| compound | space group | method | cell volume per atom [Å3/atom] |
|---|---|---|---|
| Sr₂ZnPAs | Cmc2₁ | HSEsol | 25.5 |